Simulation summary

| formula | symmetry | system | method | remark | result |
|---|---|---|---|---|---|
| [MoO2(OH)2(H2O)](aq) | - | distorted trigonal bipyramidal, singlet | ωB97M-V/SMD//B3LYP-D4 with no outer waters | - | IAO charge on Mo 1.93 e; average IAO charge per oxo ligand -0.63 e; mean IAO charge of the hydroxo ligands -0.39 e; net IAO charge on the coordinated water molecule 0.10 e; most positive H atomic charge (IAO) 0.430 e |
| Ge-I | - | substitutional Mn atom (MnGe), net spin 4 μB at charge -1 and 5 μB at charge -2 | r²SCAN | - | mass-weighted displacement ΔQ between charge states -1 and -2 1.73 amu^½ Å; largest atom displacement on changing charge state, -1/-2 0.06 angstrom |
| diamond cubic Si | Fd-3m | As on Si's site next to Zn on Si's site, charge +1, spin 1, about C3v symmetry, nucleus: Si with 4 Si at 2.35 to 2.36 Å, 5.95 Å from the atom with the most spin, mean of 3 alike | PBEsol on HSE06 geometries | the ground state is unsure; probably depends on the cell's size; the isotropic part lacks core polarization | ²⁹Si a_iso -2.73 MHz; anisotropic part b of the silicon-29 hyperfine interaction (where A∥ = a + 2b) -1.43 MHz |
| non-defect In-O bond near the interface of a-InGaZnO4 covered by a-Al2O3 | - | 3.3 Å into the amorphous InGaZnO4 from interface 2, total charge 0, reaction: In-O + H2 → In-H + H-O | r2SCAN+rVV10 | one path at one site in one model; may include a change elsewhere in the stack; not checked against measurements | initial-state energy on the reaction path, measured from the bare neutral site and isolated H2 0.13 eV; ETS relative to neutral site + H2(g) 1.13 eV |
| polar orthorhombic (Pca21) ZrO2 with Y on 12.5% of the cation sites and Nb on 12.5% of the cation sites | - | stress-free, one quasi-random Zr24Y4Nb4O64 cell | r2SCAN+rVV10 | not checked against measurements | mean high-frequency relative permittivity 5.12 |
| the gas-phase dissociative ionization e⁻ + BF(OH)2 → B(OH)2⁺ + F + 2 e⁻ | - | - | r2SCAN-D4//ωB97X-D3(BJ) | not checked against measurements | thermochemical onset at 0 K 13.96 eV |
| gaseous Mn2(CO)10 | - | - | PBE0-D3(BJ) | - | dipole moment μ 0.00 D; HOMO level -6.98 eV; computed HOMO–LUMO gap 4.88 eV; ZPE 234.6 kJ mol⁻¹; standard absolute molar entropy, 298 K 653 J/(mol K); harmonic wavenumber of the strongest infrared band 2127 cm^-1 |
| gas-phase reaction Al(CH2CHCH2)I2 → Al(CH2CHCH2)I + I | - | - | a collision-limit estimate on PBE0-D3(BJ) with Lindemann falloff | not checked against measurements | log10 of an upper bound on the rate constant in s⁻¹ at 300 °C, in 100 Pa of N2 -12.3 |
| cleavage of the PCl4–Cl bond in gas-phase PCl5 | - | - | CCSD(T)//ωB97X-D3(BJ) | not checked against measurements | bond strength (BDE, 0 K) 2.38 eV |
| amorphous In-Ga-Zn oxide (In:Ga:Zn = 5:1:3) | - | O atom (bonded to 4 In; to 3 In without the defect; 3.96 Å from the defect) at an O vacancy (charge +2; the missing O was bonded to 2 In and 1 Zn; nearest metals Zn at 2.2 Å, In at 2.3 Å, In at 2.7 Å, Zn at 3.2 Å and In at 3.3 Å) | r²SCAN | such values missed their lab check; a learned potential made the glass | oxygen-17 quadrupolar coupling C_Q 1.90 MHz; quadrupole asymmetry parameter η 0.76 |
| free pair of neutral zinc and osmium atoms | - | lowest electronic state found, relative to the separate atoms | scalar-relativistic CCSD(T) | not checked against measurements; lacks spin-orbit coupling, which matters here | interaction potential at an internuclear distance of 1.6 Å 11.54 eV; interaction potential at an internuclear distance of 1.8 Å 4.551 eV; interaction potential at an internuclear distance of 2 Å 1.308 eV; interaction potential at an internuclear distance of 2.2 Å 0.070 eV; interaction potential at an internuclear distance of 2.4 Å -0.254 eV |
| Sn at the Σ5 (001) twist boundary in body-centred cubic Mo | - | one solute atom per 0.99 nm² | r²SCAN | not checked against measurements | surface segregation energy from a substitutional site in bulk Mo, solute left at its as-cleaved site (negative if bound) -2.16 eV |
| gaseous B(OH)2 | - | name: dihydroxoboron | ωB97M-V//ωB97X-D3(BJ) | not checked against measurements | IP_vert 8.36 eV; IE_ad 6.64 eV; vertical electron affinity (VEA) 0.31 eV; AEA 0.56 eV; VDE of the anion 0.88 eV |
| elementary step ScCl2* → ScCl* + Cl* at the Al/Sc-terminated (111) surface of Al3Sc | - | - | optB88-vdW//rev-vdW-DF2 | this method puts whole depositions too far uphill | energy of reaction with all species adsorbed separately 0.89 eV |
| freestanding Hf0.5Zr0.5O2 membrane with (010) faces and 6 cation layers, derived from the monoclinic P21/c polymorph | - | Hf and Zr in alternate planes, at -1.5% biaxial strain, bare | r2SCAN+rVV10 | this method missed its lab check | deviation of the cation interplanar spacing d_1,2 from its bulk value (planes indexed from the higher-vacuum-level surface) -7.8 %; deviation of the cation interplanar spacing d_2,3 from its bulk value (planes indexed from the higher-vacuum-level surface) 2.1 %; deviation of the cation interplanar spacing d_3,4 from its bulk value (planes indexed from the higher-vacuum-level surface) -0.6 %; deviation of the cation interplanar spacing d_4,5 from its bulk value (planes indexed from the higher-vacuum-level surface) 1.9 %; deviation of the cation interplanar spacing d_5,6 from its bulk value (planes indexed from the higher-vacuum-level surface) -7.6 % |
| gaseous YCl3(OH2) | - | name: aquatrichloroyttrium | ωB97X-D3(BJ) | - | Y partial atomic charge (Hirshfeld) 0.69 e; min. signed Hirshfeld charge on one Cl atom -0.32 e; highest net charge on an individual chlorine atom from Hirshfeld population analysis -0.31 e; Hirshfeld charge on the aqua ligand 0.26 e |
| α-cristobalite SiO2(101) with 4.9 Si-H per nm² | - | reaction Ru(tmm)(CO)3 → Ru(tmm)(CO)2* + CO (Ru(tmm)(CO)3 = tricarbonyl(trimethylenemethane)ruthenium), 1.63 nm² cell | rev-vdW-DF2//r2SCAN+rVV10 | not checked against measurements | overall reaction energy, separated reactants to separated products 1.35 eV |
| the gas-phase reaction BF3(NH3) → BF3 + NH3 | - | - | r2SCAN-D4//PBE0-D3(BJ) | this method missed its lab check | bond strength as the dissociation enthalpy at T = 298 K 88.3 kJ mol⁻¹ |
| Li2AgAl | F-43m | (110) top surface, current along [1-10], single crystal with fully diffuse surfaces | r2SCAN + a Boltzmann size-effect model | not checked against measurements; its bulk resistivity comes from a calculation that missed its lab check | thin-film resistivity at 295 K and 5 nm thickness 13.1 μΩ cm; thin-film resistivity at 295 K and 10 nm thickness 10.2 μΩ cm; thin-film resistivity at 295 K and 20 nm thickness 8.41 μΩ cm |
| Co-doped Σ9 (221)[1-10] symmetric tilt grain boundary of fcc Cu | - | one solute atom per 0.77 nm² | r²SCAN | this method missed its lab check | lowest segregation energy, referenced to a substitutional site in bulk Cu (negative values favour segregation) 0.00 eV |
| am-InGaZnO4 | - | O atom (of a hydroxyl; neighbours Ga at 1.89 Å (which has 4 O), In at 2.25 Å (6 O); H at 0.987 Å; 0.99 Å from the defect) at interstitial H (charge -1; as a hydroxyl; nearest metals Ga at 2.5 Å, Ga at 2.7 Å, In at 2.8 Å, Ga at 3.2 Å and Zn at 3.2 Å) | r2SCAN ΔSCF | a learned potential made the glass; it may ionize in a larger cell; metals trap two of the electrons, and in HSE06 such forms are almost never as stable as charge +1; includes a lasting rearrangement of the glass; without the cell's charged background, about 0.2 eV higher per unit of positive charge | EB(O 1s) − ⟨EB(O 1s, defect-free film)⟩ 1.24 eV |
| wurtzite AlN | - | Na substituting for Al (NaAl), in its lowest form at each charge | r²SCAN | not checked against measurements | trap level Et − Ev (-/0) 0.94 eV; pressure coefficient of the (0/-1) charge transition level with respect to the valence band edge 0 meV/GPa; pressure coefficient of the energy separation from the (0/-1) level up to the CBM 42 meV/GPa |
| gas-phase ion-pair formation e⁻ + CdMe → Cd⁺ + CH3⁻ + e⁻ | - | - | r2SCAN-D4//ωB97X-D3(BJ) | not checked against measurements | thermochemical onset at 0 K 9.41 eV |
| monoclinic HfO2 | No. 14 | Si–O complex (Si(Hf)–O(i)), charge -2, on the O site with 3 Hf at 2.04 to 2.14 Å, atom: O with 3 Hf at 2.03 to 2.32 Å and 4 O at 2.42 to 2.63 Å, part of the defect | r²SCAN | - | ground-state partial charge on oxygen from Bader analysis -1.28 e |